Calculated properties

Calculations on the (11-20) surface of SnGe2SeTe2 (P3m1) (8.4 Å film) with rSCAN yield an ionization energy of 4.84 eV.